| compound | space group | case | functional | remark | result | expt. |
|---|---|---|---|---|---|---|
| TaNbN2 | C2/m, #12 | under an applied pressure of 3 GPa | DFT (PBE) | - | density of states within about 0.2 eV of the Fermi level 0.363 states/eV per atom | - |
| Ge3N4 | P31c | +2% biaxial strain in the (10-10) plane | DFT (PBEsol) | doubtful | hole mass (harmonic mean over directions) 1.420 m_e | - |
| In2CS | R3m, #160 | under biaxial strain of -1% in the (0001) plane | DFT (PBEsol) | - | lattice constant a 3.757 Å; lattice constant c 19.93 Å; density 5.597 g/cm³; mean distance to the nearest neighbour 2.260 Å; shortest distance from C to its first shell of neighbours 2.147 Å; longest distance from C to its first shell of neighbours 2.211 Å | - |
| NbPtS4 | P2/m | - | PBE+D3(BJ) | - | volume 18.9 Å³/atom | - |
| Mg2CdZnO4 | P4/mmm, #123 | under an applied pressure of 12 GPa | DFT (PBEsol) | - | calculated smallest direct gap 2.709 eV | - |
| BaFeO3 | Pm-3m, #221 | magnetic moments reversed on every other (110) plane | hybrid DFT (HSE06) | - | calculated band gap 0.00 eV | - |
| rutile tin(IV) oxide | - | - | GW (G0W0@LDA) | - | calculated band gap 2.27 eV | band gap = 3.6 eV (rutile, single crystal) |
| 3R-silver indium oxide | - | - | DFT (PBE) | - | lowest optical phonon at the zone centre (negative if imaginary) 80.96 cm⁻¹ | - |
| wurtzite cadmium(II) selenide | P6_3mc, #186 | under biaxial strain of +2.4% in the (0001) plane, other dimensions fixed | hybrid DFT (HSE06) | - | calculated band gap 1.04 eV | unstrained CdSe (α, P63mc): band gap = 1.74 eV (298 K) |
| In3GaP3As | Pmm2 | -2.4% biaxial strain in the (001) plane | DFT (PBEsol) | - | volume 24.0 Å³/atom | - |
| GaBAs2 | R3m | - | DFT (PBE) | - | formation energy 0.04 eV/atom | - |
| RuPd | R-3m, #166 | - | revTPSS | doubtful: it includes the strain energy of another functional's geometry | formation energy 0.23 eV/atom | - |
| C14 ZrMn2 | - | ferromagnetic | DFT (LDA) | - | density of states within about 0.4 eV of the Fermi level 1.374 states/eV per atom; largest spin moment on one atom 0.001 μB | - |
| La2GaAlO6 | C2/m, #12 | - | DFT (PBE) | - | calculated band gap 3.97 eV | - |
| BiSbO4 | P21/c | -4.5% biaxial strain in the (001) plane, other dimensions held | HSE06@PBE | - | calculated smallest direct gap 2.901 eV | - |
| Pb3SnTi2O9 | Cmmm | - | LDA+U | - | volume 12.5 Å³/atom | - |
| Tl3AsS3 | R3m, #160 | strained +4.5% in shear between [0001] and [11-20] | GLLB-SC | - | electron effective mass 0.38 m_e | - |
| TiPt3Si3Ge | Pm, #6 | +1% uniaxial deformation along [010] | DFT (PBEsol) | - | longest distance from Ti to its first shell of neighbours 2.952 Å; mean transverse strain -0.344 % | - |
| Mo3ZrS8 | P-6m2 | - | rev-vdW-DF2 | - | density of states within about 0.4 eV of the Fermi level 0.145 states/eV per atom | - |
| MgZr2O5 | Cmcm | +1.5% biaxial strain in the (001) plane, other dimensions held | DFT (PBE) | - | calculated band gap 4.31 eV | - |
| Ge2CO6 | C222 | - | DFT (PBE) | - | volume 13.5 Å³/atom | - |
| Cd2CrO4 | I4/mmm | - | DFT (PBE) | - | lattice constant a 3.674 Å; lattice constant c 12.37 Å; density 6.779 g/cm³; mean distance to the nearest neighbour 2.006 Å; shortest distance from Cr to its first shell of neighbours 1.837 Å; longest distance from Cr to its first shell of neighbours 2.018 Å | - |
| NdMn2Si2 | I4/mmm, #139 | -2% uniaxial deformation along [001] | DFT (PBEsol) | - | mean transverse strain 0.671 % | - |
| PtNiGe2 | P2_1/m, #11 | - | vdW-DF-cx | - | density of states within about 0.2 eV of the Fermi level 0.378 states/eV per atom | - |